First-principles data

Q: What does PBEsol ΔSCF on HSE06 geometries give for an O atom (bonded to 1 H at 0.99 Å and 2 Al at 1.79 to 1.86 Å; bonded to the added H; 0.4 Å into the amorphous In3GaZn2O8 from the interface) at C on O's site with added H (charge +7; 0.6 Å into the amorphous In3GaZn2O8 from the interface) in a stack of amorphous Al2O3 on amorphous In3GaZn2O8 (remark: atoms' shifts narrowly missed their lab check; one small model of the interface; includes a wider rearrangement of the stack; an unsure alignment; atoms move off their sites)?
A: The O 1s core-level shift relative to the same atom in the defect-free structure is 2.04 eV, the initial-state contribution to the O 1s core-level shift relative to the same atom without the defect is 1.06 eV and the screening part of the defect-induced O 1s core-level shift (same atom, with vs. without the defect) is 0.98 eV.

Q: What does PBEsol ΔSCF on r2SCAN+rVV10 geometries give for an O atom (in C2H6AlO; bonded to C and Al; accepting an H bond from O) of the adsorbed product of the step O-AlMe2* + N2O → O-AlMe(OMe)* + N2 (earlier: AlMe3 monomer binds at O-H and loses Me as CH4) on α-cristobalite SiO2(101) slab with single (Q3) silanols at a coverage of 4.9 nm⁻² (areal coverage of 0.61 per square nanometer) (remark: not checked against measurements; the product may have lower forms)?
A: The O 1s binding energy minus that of O bonded to N in gaseous N2O is -4.52 eV.

Task: estimate the PBEsol ΔSCF on HSE06 geometries result for an O atom (bonded to 1 Ga at 1.96 Å, 1 Hf at 2.02 Å and 2 Zn at 2.11 to 2.14 Å; 5.0 Å from the defect's centre; 0.3 Å into the amorphous InGa3Zn2O8 from the interface) at an O vacancy (charge +2; 1.1 Å into the amorphous HfO2 from the interface) in a stack of a-HfO2-coated a-InGa3Zn2O8 (remark: atoms' shifts narrowly missed their lab check; one small model of the interface; includes a wider rearrangement of the stack).
Answer: O 1s core-level shift relative to the same atom in the defect-free structure 1.42 eV, initial-state contribution to the O 1s core-level shift relative to the same atom without the defect 1.53 eV and screening part of the defect-induced O 1s core-level shift (same atom, with vs. without the defect) -0.11 eV

Q: What does HSE06 ΔSCF on r2SCAN geometries give for a complex of a zinc substitutional on indium and a tungsten substitutional on indium (Zn_In–W_In) in bixbyite In2O3 (charge +2, on the In site with 6 O at 2.13 to 2.23 Å, atom: O with 1 W at 1.83 Å and 2 In at 2.37 Å, 1.8 Å from the defect) (remark: such values missed their lab check)?
A: The O 1s binding energy shift with respect to the pristine bulk is 1.63 eV.

Q: What does LAK ΔSCF on r2SCAN geometries give for an O atom (neighbours In at 2.10 Å (which has 5 O), In at 2.13 Å (6 O), In at 2.14 Å (5 O); 2.3 Å from the defect) at interstitial H (charge -1; as H on metal; nearest metals Ga at 1.6 Å, In at 2.3 Å, In at 3.0 Å, Ga at 3.4 Å and In at 3.5 Å) in amorphous In-Ga-O with In:Ga = 3:1 (remark: not checked against measurements; a learned potential made the glass; usually not the lowest form at this charge; includes a lasting rearrangement of the glass; without the cell's charged background, about 0.2 eV higher per unit of positive charge)?
A: The O 1s core-level binding energy shift relative to the O average in the defect-free film is -1.02 eV.

Q: What does HSE06 ΔSCF give for an added O atom (bonded to 1 O at 1.45 Å, 1 Ga at 1.87 Å and 1 Zn at 2.00 Å; 1.7 Å into the amorphous InGaZnO4 from the interface) at interstitial O (charge 0; 1.7 Å into the amorphous InGaZnO4 from the interface) in a stack of a-SiO2-coated a-InGaZnO4 (remark: atoms' shifts narrowly missed their lab check; one small model of the interface)?
A: The O 1s CLS vs. mean BE inside defect-free a-InGaZnO4 is 2.16 eV.

Q: What does r2SCAN ΔSCF give for an O atom (neighbours Zn at 1.92 Å (which has 4 O), In at 2.07 Å (6 O), In at 2.09 Å (5 O)) in amorphous In-Zn-O with In:Zn = 2:1 (non-defective cell, melt-quench realization 4) (remark: not checked against measurements; a learned potential made the glass)?
A: The O 1s core-level binding energy shift relative to the O average in the defect-free film is -0.58 eV.

Q: What does HSE06 ΔSCF on r2SCAN+rVV10 geometries give for an O atom (bonded to C and Al, and to Al of the surface) of intact adsorbed AlMe2(OiPr) on amorphous Al2O3 with 7.2 F per nm² (coverage 0.90 per nm²) (remark: not checked against measurements; one small patch, and a learned potential made the glass; the surface is metastable, as it has a lower form; a bond of the surface opens)?
A: The O 1s XPS chemical shift vs. the O atom bonded to C and Al in gas-phase dimethylaluminium isopropoxide (DMAI) is 1.67 eV.

Q: What does RPBE ΔSCF on r2SCAN+rVV10 geometries give for an O atom (bonded to C; O-C 1.15 Å; one of 2 alike) of intact adsorbed dicobalt hexacarbonyl tert-butylacetylene on bare Rh(111) (coverage 1.01 per nm²) (remark: not checked against measurements; partly dissociated, with a bond stretched by over 18%; at best metastable, as a reacted form is lower; a charge-transfer final state, so the main line may lie higher)?
A: The ΔE_B(O 1s) + Φ(adsorbate-free surface), relative to gaseous Co2(CO)6(HC≡CtBu), O bonded to C is -2.28 eV.

Q: What does r2SCAN ΔSCF give for a copper substitutional on zirconium (Cu_Zr) in baddeleyite (ZrO2) (charge -1, atom: O with 1 Cu at 1.82 Å and 2 Zr at 2.06 to 2.19 Å, 1.8 Å from the defect) (remark: such values missed their lab check; the ground state's spin is unsure)?
A: The O 1s BE shift referenced to the same crystallographic site in the pristine host is -0.17 eV, the O 1s core-level binding energy shift relative to the average over O sites in the perfect crystal is -0.39 eV, the initial-state O 1s binding-energy shift with respect to the corresponding site in the pristine crystal is 0.33 eV and the final-state contribution to the O 1s core-level shift relative to the same site in the perfect crystal is -0.50 eV.

Q: What does r2SCAN ΔSCF on HSE06 geometries give for an O atom (bonded to 3 Al at 1.75 to 1.82 Å; 3.4 Å from the defect's centre; 2.1 Å into the amorphous Al2O3 from the interface) at interstitial H (charge +1; 0.3 Å into the amorphous Al2O3 from the interface) in a stack of Al2O3 on In0.5Ga0.5As(001) with As termination (remark: atoms' shifts narrowly missed their lab check; one small model of the interface; the alloy is an ordered stand-in; includes a wider rearrangement of the stack)?
A: The O 1s core-level shift relative to the same atom in the defect-free structure is 0.77 eV.

Q: What does HSE06 ΔSCF on r2SCAN geometries give for an O atom (neighbours Ga at 1.84 Å (which has 4 O), Ga at 1.92 Å (3 O), In at 2.11 Å (5 O); 2.52 Å from the defect) at an O vacancy holding one H (charge -1; as H on metal; the missing O was bonded to 1 In and 2 Ga; nearest metals Ga at 1.8 Å, In at 2.1 Å, Ga at 2.4 Å, In at 3.0 Å and Ga at 3.6 Å) in amorphous In-Ga-O with In:Ga = 1:2 (remark: not checked against measurements; a learned potential made the glass; it may ionize in a larger cell; metals trap two of the electrons, and in HSE06 such forms are almost never as stable as charge +1; without the cell's charged background, about 0.2 eV higher per unit of positive charge)?
A: The O 1s core-level binding energy shift relative to the O average in the defect-free film is 0.56 eV.

Q: What does PBEsol ΔSCF on HSE06 geometries give for an O atom (bonded to 3 Hf at 2.04 to 2.16 Å; 5.1 Å from the defect's centre; 5.8 Å into the amorphous HfO2 from the other interface) at an O vacancy (charge -2; spin moment 2 μB; 5.1 Å into the amorphous HfO2 from the interface) in a stack of a-HfO2-coated a-Al2O3 (remark: atoms' shifts narrowly missed their lab check; one small model of the interface; the mean of any spin-split line; includes a wider rearrangement of the stack)?
A: The O 1s CLS vs. mean BE inside defect-free a-HfO2 is -0.65 eV.

Q: What does LAK ΔSCF on r2SCAN geometries give for an O atom (bonded to 1 Hf at 2.05 Å and 2 W at 2.07 to 2.14 Å; 0.1 Å from the defect's centre; 1.4 Å outside the electrode's outer plane that the polarization points away from) at an O vacancy (1.4 Å outside the electrode's outer plane that the polarization points away from) in a stack of orthorhombic Hf0.5Zr0.5O2 between W(001) electrodes with 6.0 more O per nm² (remark: atoms' shifts narrowly missed their lab check; one small model of the interface; the stack has a lower, rebuilt form; atoms move off their sites; the defect has rebonded away from its first site; the shift's zero is unsure by a few tenths of an eV)?
A: The O 1s core-level shift vs. the average line 3–5.5 Å from the metal in pristine orthorhombic Hf0.5Zr0.5O2 is -0.18 eV.

Task: estimate the PBEsol ΔSCF on HSE06 geometries result for an O atom (bonded to 2 Si at 1.66 to 1.67 Å and 1 La at 2.71 Å; 2.5 Å from the defect's centre; at the SiO2/HfO2 interface nearest the channel's upper face) at an O vacancy with added F (charge +1; at the SiO2/HfO2 interface nearest the channel's upper face) in a stack of La-doped HfO2/SiO2/Si(001) (remark: atoms' shifts narrowly missed their lab check; one small model of the interface; a final state kept from drawing electrons into an empty level).
Answer: O 1s core-level shift relative to the same atom in the defect-free structure 0.80 eV, initial-state contribution to the O 1s core-level shift relative to the same atom without the defect 0.72 eV and screening part of the defect-induced O 1s core-level shift (same atom, with vs. without the defect) 0.08 eV

Task: estimate the PBEsol ΔSCF on r2SCAN+rVV10 geometries result for an O atom (bonded to H and C; donating an H bond to O) of intact adsorbed 2,2,6,6-tetramethyl-3,5-heptanedione (enol) on Ru(0001), with a quarter layer of O in hcp hollows (2×2) (coverage 0.57 per nm²) (remark: not checked against measurements).
Answer: core-level O 1s binding-energy shift (relative to O bonded to H and C in gaseous Hthd, after adding the adsorbate-free surface's work function) -0.38 eV

Task: estimate the LAK ΔSCF on r2SCAN geometries result for an O atom (neighbours Ga at 1.95 Å (which has 4 O), Zn at 2.04 Å (4 O), In at 2.20 Å (5 O), In at 2.29 Å (7 O); 2.91 Å from the defect) at an O vacancy holding one H (charge -1; as H on metal; the missing O was bonded to 1 In, 1 Ga and 2 Zn; nearest metals Ga at 1.8 Å, Zn at 1.8 Å, In at 2.4 Å, Zn at 2.4 Å and Ga at 2.6 Å) in non-crystalline In–Ga–Zn oxide with [In]:[Ga]:[Zn] = 3:2:1 (remark: not checked against measurements; a learned potential made the glass; it may ionize in a larger cell; metals trap two of the electrons, and in HSE06 such forms are almost never as stable as charge +1; without the cell's charged background, about 0.2 eV higher per unit of positive charge).
Answer: O 1s core-level binding energy shift relative to the O average in the defect-free film 0.05 eV

Q: What does HSE06 ΔSCF give for an O atom (bonded to 1 Ga at 1.84 Å, 1 Zn at 1.98 Å and 1 In at 2.04 Å; 2.6 Å from the defect's centre; 6.4 Å into the amorphous InGaZnO4 from the other interface) at an O vacancy with added F (charge +1; 6.3 Å into the amorphous InGaZnO4 from the interface) in a stack of a-Al2O3-coated a-InGaZnO4 (remark: atoms' shifts narrowly missed their lab check; one small model of the interface)?
A: The O 1s core-level shift relative to the same atom in the defect-free structure is 0.75 eV.

Q: What does LAK ΔSCF on r2SCAN geometries give for an O atom (neighbours Zn at 1.89 Å (which has 3 O), Zn at 1.96 Å (4 O), Zn at 2.00 Å (4 O), Zn at 2.05 Å (4 O); 3.11 Å from the defect) at an O vacancy (charge 0; the missing O was bonded to 2 In and 2 Zn; nearest metals In at 1.5 Å, Zn at 1.9 Å, Zn at 2.4 Å, In at 2.5 Å and Zn at 2.9 Å) in amorphous In-Zn-O with In:Zn = 1:2 (remark: not checked against measurements; a learned potential made the glass; includes a lasting rearrangement of the glass)?
A: The O 1s core-level binding energy shift relative to the O average in the defect-free film is 0.10 eV.

Q: What does HSE06 ΔSCF on r2SCAN+rVV10 geometries give for an O atom (in a molecule with no bond to the surface; bonded to C and Hf; O-C 1.43 Å, O-Hf 1.94 Å; one of 3 alike) of intact adsorbed Hf(OtBu)4 on (0001) face of beta-Si3N4 bearing 6.0 NH2 and 6.0 NH species per square nanometre (areal coverage of 0.67 per square nanometer) (remark: not checked against measurements)?
A: The core-level O 1s binding-energy shift (relative to O bonded to C and Hf in gaseous Hf(OtBu)4) is -0.57 eV.

Task: estimate the PBEsol ΔSCF on r2SCAN+rVV10 geometries result for an O atom (in C9H21O3Ti; bonded to C and Ti; one of 3 alike) of the adsorbed product of the step Si-H* + Ti(OiPr)4 → Si-Ti(OiPr)3* + iPrOH on Si0.5Ge0.5(100)-(2×1), with one H on each dimer atom (coverage 0.82 per nm²) (remark: not checked against measurements; one random arrangement of the alloy; the product may have lower forms).
Answer: core-electron binding-energy shift of O 1s relative to O bonded to C and Ti in Ti(OiPr)4 vapour -0.24 eV

Q: What does HSE06 ΔSCF on r2SCAN geometries give for an O atom (neighbours Ga at 1.82 Å (which has 5 O), In at 2.19 Å (5 O), In at 2.23 Å (6 O), In at 2.58 Å (7 O); 2.36 Å from the defect) at an O vacancy with one H 2.4 Å away (charge -1; as H on metal; the missing O was bonded to 1 In and 2 Ga; the metals nearest to the vacant site are Ga at 1.3 Å, In at 1.9 Å, Ga at 2.2 Å, Ga at 3.6 Å and In at 3.6 Å) in amorphous In-Ga-O with In:Ga = 1:1 (remark: not checked against measurements; a learned potential made the glass; metals trap two of the electrons, and in HSE06 such forms are almost never as stable as charge +1; without the cell's charged background, about 0.2 eV higher per unit of positive charge)?
A: The O 1s core-level binding energy shift relative to the O average in the defect-free film is -0.75 eV.

Task: estimate the r2SCAN ΔSCF result for an O atom (neighbours Ga at 1.87 Å (which has 4 O), Zn at 1.89 Å (3 O), Zn at 1.99 Å (4 O), Zn at 2.37 Å (4 O); 2.66 Å from the defect) at an O vacancy (charge +2; the missing O was bonded to 1 Ga and 2 Zn; nearest metals Zn at 2.2 Å, Zn at 2.3 Å, Ga at 2.7 Å, Ga at 3.1 Å and Zn at 3.3 Å) in amorphous Ga-Zn-O with Ga:Zn = 1:5 (remark: not checked against measurements; a learned potential made the glass; includes a lasting rearrangement of the glass; without the cell's charged background, about 0.2 eV higher per unit of positive charge).
Answer: O 1s core-level binding energy shift relative to the O average in the defect-free film 0.57 eV

Task: estimate the LAK ΔSCF on r2SCAN geometries result for an O atom (of a hydroxyl; neighbours Ga at 1.96 Å (which has 3 O), Zn at 2.01 Å (5 O), Zn at 2.20 Å (4 O); H at 1.000 Å; 1.0 Å from the defect) at an O vacancy holding two H (charge +2; as one H on metal and a hydroxyl; the missing O was bonded to 2 Ga and 2 Zn; nearest metals Zn at 1.5 Å, Ga at 1.9 Å, Zn at 2.2 Å, Ga at 2.3 Å and Ga at 3.3 Å) in non-crystalline In–Ga–Zn oxide with [In]:[Ga]:[Zn] = 1:3:2 (remark: a learned potential made the glass; without the cell's charged background, about 0.2 eV higher per unit of positive charge).
Answer: O 1s core-level binding energy shift relative to the O average in the defect-free film 1.76 eV

Task: estimate the r2SCAN ΔSCF on r2SCAN+rVV10 geometries result for an O atom (in CO2; bonded to C) of reacted CO2 (inserted into a surface Si-Si bond) on Si(100)-(2×1):F with F–Si–Si–F dimers (areal coverage of 0.85 per square nanometer) (remark: not checked against measurements; other products may be lower; less sure, as electrons probably drifted into a level that the hole pulls down).
Answer: O 1s binding energy minus that of O bonded to C in gaseous CO2 -4.21 eV and final-state contribution to the O 1s core-level shift relative to O bonded to C in gas-phase CO2 -3.41 eV

Q: What does PBEsol ΔSCF on r2SCAN+rVV10 geometries give for an O atom (in C4H11O3Ti; bonded to C and Ti, and to Ti of the surface) of the adsorbed product of the step O-Ti(OEt)3* + H2O → O-Ti(OH)(OEt)2* + EtOH (earlier: Ti(OEt)4 monomer binds at O-H and loses OEt as EtOH) on hydroxylated anatase TiO2(001) surface (4.7 terminal OH/nm²) (areal coverage of 0.78 per square nanometer) (remark: not checked against measurements; the real surface's full reconstruction is left out; the product may have lower forms)?
A: The core-level O 1s binding-energy shift (relative to O bonded to C and Ti in gaseous Ti(OEt)4) is 0.39 eV.

Q: What does HSE06 ΔSCF on r2SCAN geometries give for an O atom (neighbours Zn at 2.06 Å (which has 3 O), In at 2.12 Å (5 O), In at 2.17 Å (5 O), In at 2.33 Å (6 O); 2.72 Å from the defect) at an O vacancy (charge 0; the missing O was bonded to 1 In and 3 Zn; nearest metals Zn at 1.6 Å, Zn at 1.8 Å, Zn at 1.8 Å, In at 2.6 Å and Zn at 3.1 Å) in amorphous In-Zn-O with In:Zn = 1:3 (remark: not checked against measurements; a learned potential made the glass)?
A: The O 1s core-level binding energy shift relative to the O average in the defect-free film is -0.12 eV.

Q: What does HSE06 ΔSCF on r2SCAN geometries give for an O atom (neighbours Ga at 1.84 Å (which has 4 O), Ga at 1.94 Å (3 O), Ga at 1.98 Å (3 O); 2.49 Å from the defect) at an O vacancy with one H 2.0 Å away (charge -1; as H on metal; the missing O was bonded to 3 Ga; the metals nearest to the vacant site are Ga at 1.2 Å, Ga at 1.5 Å, Ga at 2.9 Å, Ga at 3.3 Å and Ga at 3.5 Å) in amorphous Ga-Zn-O with Ga:Zn = 5:1 (remark: not checked against measurements; a learned potential made the glass; metals trap two of the electrons; includes a lasting rearrangement of the glass; without the cell's charged background, about 0.2 eV higher per unit of positive charge)?
A: The O 1s core-level binding energy shift relative to the O average in the defect-free film is 0.10 eV.

Q: What does r2SCAN ΔSCF give for a sodium substitutional on tin (Na_Sn) in romarchite (SnO) (charge -1, atom: O with 3 Sn at 2.13 to 2.16 Å and 1 Na at 2.30 Å, 2.3 Å from the defect) (remark: such values missed their lab check)?
A: The O 1s binding energy shift with respect to the pristine bulk is -0.50 eV, the initial-state O 1s binding-energy shift with respect to the pristine crystal is -0.68 eV and the core-hole screening component of the oxygen 1s XPS chemical shift vs. the defect-free crystal is 0.18 eV.

Task: estimate the r2SCAN ΔSCF result for an O atom (bonded to 1 Si at 1.66 Å, 1 Al at 1.88 Å and 1 Ru at 2.20 Å; bonded to the added Al; 1.6 Å into the amorphous SiO2 from the electrode's outer plane) at Al on Ru's site (in the electrode's outer plane) in a stack of amorphous SiO2 capacitor with Ru(0001) electrodes and 1.1 excess O atoms per nm² (remark: atoms' shifts narrowly missed their lab check; one small model of the interface; the shift's zero is unsure by a few tenths of an eV).
Answer: ΔE_B(O 1s) relative to the mean E_B 3 to 5.5 Å from the metal in amorphous SiO2 without the defect -1.46 eV

Q: What does PBEsol ΔSCF on HSE06 geometries give for an O atom (bonded to 2 Ga at 1.84 to 1.88 Å and 1 In at 2.07 Å; 4.5 Å from the defect's centre; 4.3 Å into the amorphous InGaZnO4 from the other interface) at an O vacancy (charge +2; 6.5 Å into the amorphous InGaZnO4 from the interface) in a stack of a-HfO2-coated a-InGaZnO4 (remark: atoms' shifts narrowly missed their lab check; one small model of the interface)?
A: The O 1s CLS vs. mean BE inside defect-free a-InGaZnO4 is 0.45 eV, the initial-state (IS) core-level shift ΔE_IS of O 1s, with the mean binding energy inside the defect-free amorphous InGaZnO4 taken as zero is 0.15 eV and the final-state term in ΔE_B(O 1s), taking the interior mean of the defect-free amorphous InGaZnO4 as zero is 0.30 eV.

Q: What does LAK ΔSCF on r2SCAN geometries give for an O atom (neighbours Ga at 1.92 Å (which has 4 O), In at 2.10 Å (6 O), In at 2.13 Å (5 O); 2.61 Å from the defect) at interstitial H (charge -1; as H on metal; nearest metals Ga at 1.6 Å, In at 2.9 Å, In at 3.1 Å, Zn at 3.2 Å and In at 3.3 Å) in non-crystalline In–Ga–Zn oxide with [In]:[Ga]:[Zn] = 10:1:1 (remark: not checked against measurements; a learned potential made the glass; the structure isn't a minimum in HSE06; usually not the lowest form at this charge; without the cell's charged background, about 0.2 eV higher per unit of positive charge)?
A: The O 1s core-level binding energy shift relative to the O average in the defect-free film is -0.07 eV.